Simulation summary

At the r2SCAN+rVV10 level, a Ga DB backed by three N atoms near the interface of SiO2 with the polar faces of GaN (0.7 Å into the GaN from interface 1, the Ga face, (0001), of GaN against SiO2, total charge 0, reaction: Ga• + H2 → Ga-H + H) (remark: one path at one site in one model; not checked against measurements) shows a ΔE of reaction, isolated reactants to isolated products of 1.30 eV. According to B2GP-PLYP-D3(BJ)//ωB97X-D3(BJ), the gas-phase ion-pair formation e⁻ + Ti(CH2Ph)Cl3 → Ti(CH2Ph)Cl2⁺ (rearranged) + Cl⁻ + e⁻ (remark: not checked against measurements) has a thermochemical threshold at 0 K of 6.92 eV. According to HSE06, a Si atom (bonded to 2 O at 1.62 to 1.68 Å, 1 C at 1.94 Å and 1 Si at 2.43 Å; 1.3 Å from the defect's centre; 0.6 Å into the amorphous SiO2 from the interface) at an O vacancy (charge 0; 0.6 Å into the amorphous SiO2 from the interface) in a stack of SiO2/4H-SiC(11-20) (remark: one small model of the interface) has an IAO atomic charge of silicon in the electronic ground state of 1.23 e. According to r2SCAN+rVV10, polar orthorhombic (Pca21) HfO2 with Ba on 6.25% of the cation sites and Nb on 12.5% of the cation sites (stress-free, one quasi-random Hf26Nb4Ba2O64 cell, uniform polarization reversal with oxygen crossing the cation planes, through Pbcm) (remark: not checked against measurements) has a ΔE_sw (switching barrier) of 94.7 meV per formula unit, an energy of the switched state relative to the initial state, with the dopant sites unchanged of 1.9 meV per formula unit and a P_s = ΔP/2 along the c axis of 64.1 μC/cm².